Simulation summary

TiF4* on Si-terminated C54-TiSi2(111) precovered by Cl* at 10.3 nm⁻², cell cross-section 1.36 nm^2 by rev-vdW-DF2 (remark: the surface itself rearranges; the layer rearranges into a lower form than its reference; may include a further rebuilding of the surface) => maximum Ti-F bond length within the adsorbate 1.77 Å